DFT results

We ran PBEsol on HSE06 geometries on Zr on Al's site next to Zr on Al's site in alpha-Al2O3 (R-3c) (charge -1, spin 1/2, about Ci symmetry, nucleus: Al with 6 O at 1.85 to 2.00 Å, 2.91 Å from the atom with the most spin, mean of 2 alike) and found that its ²⁷Al quadrupolar coupling constant is 2.53 MHz and its Voronoi spin population of the atom is 0.003 electrons.